Calculated properties

## beta-mercury sulfide, Pd_Hg defect, sublattice concentration 1/16
DFT-PBEsol results
remark: doubtful: it includes the strain energy of another functional's geometry
substitutional energy: 1.07 eV

## Co2Cu5 (space group #12)
PET-OMat-S (machine-learned potential) results
bulk modulus B_0: 156 GPa

## CaLa2Ni2(110) surface (space group #65), slab thickness = 12.1 Å
DFT-r2SCAN results
density of states within about 0.2 eV of the Fermi energy: 1.009 states/eV per atom

## NbW3S5Te3 (space group P3m1), P substituting for S (site 3 of 5), 1 in 15
vdW-DF2 results
remark: doubtful
density of states within about 0.4 eV of the Fermi energy: 0.408 states/eV per atom

## AmBi (space group #166), Ge_Bi defect, sublattice concentration 1/14
DFT (LDA) results
density of states within about 0.4 eV of the Fermi energy: 2.249 states/eV per atom
net spin magnetisation per cell: 0.000 μ_B
max. atomic spin moment m_s: 6.235 μ_B

## TiSn4S7Se3 (space group P3m1)
HSE06+D3(BJ) results
remark: doubtful: it includes the strain energy of another functional's geometry
ΔE_f: -0.70 eV atom⁻¹

## VOF3 (vanadium oxytrifluoride) (space group #36), atomically thin sheet, 1 ML
PET-OMAD-S+D3(BJ) (machine-learned potential) results
energy of cleavage: 0.23 J m⁻²

## MoSe6TaW (space group #8), Mo_Se^{0} defect (site 3 of 6), pure-element reservoirs, 27-atom supercell
rVV10 results
formation enthalpy: 3.85 eV

## CaGaGePd2(100) surface (space group #129), slab thickness = 4.2 Å
r2SCAN+rVV10+SOC results
remark: doubtful: it includes the strain energy of another functional's geometry
γ_surf: 1.20 J m⁻²

## Cl6ReTl2 (space group #225)
GW (G0W0 from r2SCAN) results
remark: not the ground state
theoretical widest band gap in the vicinity of the Fermi level: 2.989 eV
theoretical HOMO-LUMO energy gap ΔE_HL: 2.989 eV

## HgMgS4Zn2 (space group #121), In_Hg defect, sublattice concentration 1/4
DFT-HSE06 results
remark: doubtful: a missing or small moment may come from starting with too little spin, or none
theoretical widest band gap in the vicinity of the Fermi level: 2.427 eV
theoretical HOMO-LUMO energy gap ΔE_HL: 0.000 eV

## AgP2ScSe6 (space group #163)
HSE06+D3 results
theoretical smallest direct gap: 2.634 eV